Computed values

Q: What does r2SCAN+rVV10 give for Li2SrSiSe4 [I-42m]?
A: The elastic shear modulus is 23 GPa and the Young's modulus E is 57 GPa.

Task: estimate the r2SCAN+rVV10 result for MgSc2S4 thiospinel.
Answer: elastic shear modulus 29 GPa and Young's modulus E 76 GPa

Q: What does r2SCAN+rVV10 give for triclinic Na2LiP3O9·4H2O [P-1]?
A: The elastic shear modulus is 17 GPa and the Young's modulus E is 45 GPa.

Experiment gives K2SO4 (Pnma) a shear modulus of 17.4 GPa and a Young's modulus of 44.1 GPa.
Q: What does DFT-r2SCAN give for K2SO4 [Pnma]?
A: The elastic shear modulus is 19 GPa and the Young's modulus E is 47 GPa.